First-principles data

## amorphous In-Ga oxide (In:Ga = 1:5), O atom (bonded to 3 Ga at 1.83 to 1.93 Å), defect-free, quenched sample 6
r2SCAN with semicore states results
remark: such values missed their lab check; a learned potential made the glass
¹⁷O QCC (C_Q): 5.22 MHz

## amorphous In-Ga-Zn oxide (In:Ga:Zn = 1:1:4), Zn atom (bonded to 4 O at 1.93 to 2.08 Å), defect-free, quenched sample 5
r2SCAN with semicore states results
remark: such values missed their lab check; a learned potential made the glass
⁶⁷Zn quadrupolar coupling constant C_Q: -18.2 MHz